DFT results

## Pt(PF₃) adsorbed on the Pt(111) surface
rev-vdW-DF2 results
shortest bond from adsorbate Pt to surface Pt: 2.59 Å
Pt-P bond length within the adsorbate: 2.15 Å
F-P bond length within the adsorbate: 1.57 Å